Calculated properties

HSE06 ΔSCF on r²SCAN+rVV10 geometries gives an O atom (in C3H9HfO3; bonded to C and Hf, and to Hf of the surface; one of 2 alike) of the adsorbed product of the step O-H* + Hf(OMe)4 → O-Hf(OMe)3* + MeOH on hydroxylated monoclinic HfO2 (-111) facet with 2.3 terminal OH and 2.3 μ-OH groups per nm² (surface coverage 0.76 nm⁻²) (remark: its lab check passed, but had no case like this; the product may have lower forms) a core-level O 1s binding energy (from the vacuum level of the adsorbate-free surface, calibrated to one measured line) of 536.94 eV and a core-level O 1s binding-energy shift (relative to the substrate's own line) of 1.74 eV.